DFT results

Al4 Ga1 N3 O3 in Pmm2, #25 by PBEsol => average volume per atom 12 Å^3/atom